First-principles data

Formula; Space group; Case; Theory; Strain energy E_s [meV atom⁻¹]; Average in-plane normal stress (+ tensile, − compressive) [GPa]
Al4Te2SeS; P3m1; (0001) plane strained biaxially by -0.8%; PBE+D3(BJ); 1.120; -0.814
KLuS2; R-3m; +3% biaxial strain in the (10-10) plane; DFT (r2SCAN); 13.53; 2.792